Simulation summary

GaAlS$_2$Se (Cm, #8), neutral missing S atom (2-fold site), 30-atom cell, chemical potentials of the pure elements; HSE06 (remark: doubtful: it includes the strain energy of another functional's geometry); ΔE$_f$ 2.02 eV
pirquitasite (Ag$_2$ZnSnS$_4$) (I-4, #82); r2SCAN; a-axis lattice constant 5.815 Å; c-axis length 10.86 Å; vs experiment: a = 5.776 Å (tetragonal)
Ca4PrB3O10 (Cm), neutral B vacancy (site 1 of 2), 36-atom cell; HISS; theoretical HOMO-LUMO energy gap ΔE$_{HL}$ 2.153 eV; net spin magnetic moment per cell 3 μB; largest single-site spin moment (m$_{max}$) 1.861 μB
In$_4$P$_2$AsSb (Pm, #6), neutral missing P atom (site 4 of 4), 32-atom cell, chemical potentials of the pure elements; r2SCAN; ΔE$_f$ 2.46 eV